First-principles data

compound & space group & method & energy above hull [meV/atom] & cohesive energy [eV/atom] & density [g/cm³] & formation energy with spin-orbit coupling [eV/atom] \\
\hline
KTlGeSe$_{2}$S & C2/m, #12 & r2SCAN+rVV10 & 0.0 & 3.40 & 4.84 & -0.737 \\